First-principles data

Task: estimate the EV93 result for Na4MoN2O2 (space group P-1).
Answer: computed maximum gap around the Fermi energy 2.811 eV and computed E_LUMO − E_HOMO 2.811 eV

Task: estimate the HSE06 result for a neutral As-on-Sb antisite (site 2 of 2) in Ga7PAs4Sb2 (space group C2) (28-atom supercell).
Answer: computed maximum gap around the Fermi energy 0.908 eV and computed E_LUMO − E_HOMO 0.908 eV

Q: What does HSE06 give for P on the As site (site 2 of 5) in In2Al8As5Sb5 (space group P1) (1-in-10 replacement)?
A: The computed maximum gap around the Fermi energy is 1.002 eV and the computed E_LUMO − E_HOMO is 1.002 eV.

Q: What does HSE06 give for Pb on the Ga site in indium gallium aluminum nitride In2GaAlN4 (space group P-42m) (1-in-4 replacement) (remark: doubtful)?
A: The computed maximum gap around the Fermi energy is 1.291 eV.

Task: estimate the HSE06 result for a 2D form of InSbSe3.
Answer: computed maximum gap around the Fermi energy 0.906 eV and computed E_LUMO − E_HOMO 0.906 eV

Task: estimate the HSE06 result for a neutral Mg-on-Ga antisite in magnesium gallium tin oxide MgGa2SnO6 (space group P-3m1) (40-atom supercell).
Answer: computed maximum gap around the Fermi energy 2.082 eV and computed E_LUMO − E_HOMO 0.000 eV

Q: What does DD-PBE0 give for the neutral Cu interstitial in calcium indium aluminum fluoride CaInAlF6 (space group P312) (27-atom supercell) (remark: doubtful)?
A: The computed maximum gap around the Fermi energy is 2.855 eV.

Q: What does PBEsol give for a neutral vacant Pb site (site 2 of 4) in Pb8S4Se3Te (space group P-1) (32-atom supercell)?
A: The computed maximum gap around the Fermi energy is 0.402 eV and the computed E_LUMO − E_HOMO is 0.000 eV.

Task: estimate the DD-RSH-CAM result for P on the N site (3-fold site) in KH8N3 (space group C2221) (1-in-18 replacement).
Answer: computed maximum gap around the Fermi energy 5.315 eV and computed E_LUMO − E_HOMO 5.315 eV

Q: What does HSEsol give for the cadmium zinc telluride Cd2Zn5Te7 (space group P1)?
A: The computed maximum gap around the Fermi energy is 1.794 eV and the computed E_LUMO − E_HOMO is 1.794 eV.

Task: estimate the vdW-DF3-opt2 result for In2GaP2As (space group I-4m2).
Answer: computed maximum gap around the Fermi energy 0.221 eV and computed E_LUMO − E_HOMO 0.221 eV

Q: What does HSE12s give for Bi on the Sb site in rubidium sodium gold antimonide Rb3Na2AuSb2 (space group R-3m) (1-in-8 replacement)?
A: The computed maximum gap around the Fermi energy is 1.212 eV and the computed E_LUMO − E_HOMO is 1.212 eV.